HSE06 on r2SCAN geometries gives an In atom (bonded to 6 O at 2.06 to 2.24 Å) in underdense amorphous InGaZnO4 of density 5.24 g/cm³ (non-defective cell, melt-quench realization 6) (remark: such values missed their lab check, which had only other elements; a learned potential made the glass) a ¹¹⁵In C_Q of -79 MHz.